Calculated properties

With LAK ΔSCF on r2SCAN geometries, we obtain for a Hf atom (bonded to 5 O at 1.97 to 2.23 Å; bonded to the added O; 2.6 Å into the monoclinic HfO2(001) from the electrode's outer plane) at interstitial O (0.9 Å outside the electrode's outer plane) in a stack of monoclinic HfO2(001) between TiN(111) electrodes (remark: atoms' shifts narrowly missed their lab check; one small model of the interface; a final state screened by an electron from the metal, up to 1 eV under the poorly screened one; the oxide's binding energies are probably too high) a Hf 4f XPS binding energy difference (solid vs. Fermi level minus gas-phase HfF4 vs. vacuum level) of -9.21 eV.